| crystal | system | method | remark | energy cost of removing a neutral chlorine atom with all atomic positions fixed [eV] |
|---|---|---|---|---|
| (111)-oriented Si slab with one Si-H bond per top atom, to which 0.9 HCl per nm² is then added | recoil ejection of Cl from the surface, T = 0 K, cell area A = 1.15 nm², outward recoil ⊥ surface, Cl bound to 1 surface Si, height −0.15 Å relative to the topmost atom | RPBE on r2SCAN geometries | the same calculation in r2SCAN missed its lab check on differences between elements' cohesive energies | 3.90 |